Calculated properties

At the DFT-PBEsol level, MoSi2-type PdZr2 (I4/mmm) ([110], [001] shear strain component = +1.5%) shows an electronic density of states near the Fermi level (within about 0.2 eV) of 0.672 states/eV per atom, an average vF of 4.269 10⁵ m/s, an elastic strain energy of 0.925 meV atom⁻¹ and a shearing stress (τ) of 1.012 GPa. According to DFT-PBEsol, AgPt2V (P4/mmm) has an electronic density of states near the Fermi level (within about 0.2 eV) of 0.698 states/eV per atom, an average vF of 4.766 10⁵ m/s, a Voigt–Reuss–Hill shear modulus of 86.17 GPa, a Young's modulus (Voigt–Reuss–Hill average) of 227.8 GPa, an elastic tensor component C11 of 388.7 GPa and an elastic tensor component C12 of 109.7 GPa. At the DFT-HSE06 level, ZrScN (P-6m2) ((11-20) in-plane biaxial strain of -1.5%) shows an electronic density of states near the Fermi level (within about 0.2 eV) of 0.218 states/eV per atom, an elastic strain energy of 6.522 meV atom⁻¹ and an average of the two in-plane principal stresses (tension taken as positive) of -4.553 GPa. At the DFT-HSE06 level, Au4MnHf (P4/mmm) (external pressure of 8 GPa) shows an electronic density of states near the Fermi level (within about 0.2 eV) of 0.246 states/eV per atom, a spin polarization P close to the Fermi level of 19.32 % and a maximum atom-resolved spin moment of 4.452 μ_B. According to TM, GaZn2Rh4Hf (P4/mmm) has an electronic density of states near the Fermi level (within about 0.2 eV) of 0.205 states/eV per atom. At the TPSS level, AuPtCa2 (Fm-3m) shows an electronic density of states near the Fermi level (within about 0.2 eV) of 0.457 states/eV per atom and an average vF of 7.053 10⁵ m/s. According to mBEEF, ZnCoZrSc (P4mm) ([001], [100] shear strain component = +1.5%) has an electronic density of states near the Fermi level (within about 0.2 eV) of 0.699 states/eV per atom, an average vF of 2.909 10⁵ m/s, a spin polarization P close to the Fermi level of -0.67 % and a maximum atom-resolved spin moment of 1.511 μ_B. According to DFT-PBEsol, PdAu (I41/amd) (in the unit cell of AuCu) has an electronic density of states near the Fermi level (within about 0.2 eV) of 0.622 states/eV per atom and an average vF of 4.392 10⁵ m/s. At the DFT-r2SCAN level, Al4Mo (R-3m) shows an electronic density of states near the Fermi level (within about 0.2 eV) of 0.417 states/eV per atom, a free-carrier plasma energy averaged over all directions of 6.783 eV, a free-carrier plasma energy in the ab plane of 7.375 eV, a Drude ħω_p (c-axis component) of 5.410 eV, a ρ0λ averaged over transport directions of 9.576 10⁻¹⁶ Ω m² and an in-plane ρ0 × λ (⊥ c) of 8.300 10⁻¹⁶ Ω m². According to DFT-r2SCAN, InCuMg2 (Cmmm) has an electronic density of states near the Fermi level (within about 0.2 eV) of 0.272 states/eV per atom, an average vF of 10.54 10⁵ m/s, a free-carrier plasma energy averaged over all directions of 7.898 eV and a ρ0λ averaged over transport directions of 9.641 10⁻¹⁶ Ω m². At the r²SCAN+rVV10 level, RuGe (P6/mmm) (in the unit cell of FeGe) shows an electronic density of states near the Fermi level (within about 0.2 eV) of 0.645 states/eV per atom, a spin polarization P close to the Fermi level of -29.15 % and a maximum atom-resolved spin moment of 0.897 μ_B. According to DFT-r2SCAN, CuScSi (P63/mmc) ((0001) in-plane biaxial strain of +0.8%) has an electronic density of states near the Fermi level (within about 0.2 eV) of 0.392 states/eV per atom, an elastic strain energy of 1.416 meV atom⁻¹ and an average of the two in-plane principal stresses (tension taken as positive) of 1.917 GPa. At the DFT (LDA) level, Ta3ZrC4 (I4/mmm) shows an electronic density of states near the Fermi level (within about 0.2 eV) of 0.302 states/eV per atom. At the HISS+SOC level, Sr5Mg (P-62m) (on the lattice of Ca5Mg) (remark: doubtful: the average over energy may be far from the value at the Fermi level itself, and can even change the other way) shows an electronic density of states near the Fermi level (within about 0.2 eV) of 0.721 states/eV per atom. According to HSE12, AlMo (Cmcm) has an electronic density of states near the Fermi level (within about 0.2 eV) of 0.516 states/eV per atom and an average vF of 4.555 10⁵ m/s. At the DFT-r2SCAN level, Pb3SiGe4 (R3m) (on the lattice of Sn3SiGe4) shows an electronic density of states near the Fermi level (within about 0.2 eV) of 0.234 states/eV per atom.